DFT results

CClN (R3m, No. 160); r2SCAN+D3(BJ)+SOC; hole effective mass mh* harmonically averaged over directions 1.814 m0
HfZrTi₂Pd₄Cu₄Zn₄ (I4̄2m, No. 121); r2SCAN; electronic density of states near the Fermi level (within about 0.4 eV) 0.611 states/eV per atom
AuAg₂In₂ (I4mm, No. 107); PET-OMat-S (machine-learned potential); volume 20.8 Å³/atom
Pb₃SnSeTe₃ (R3m, No. 160); r2SCAN (remark: doubtful); effective mass of electrons 0.15 m0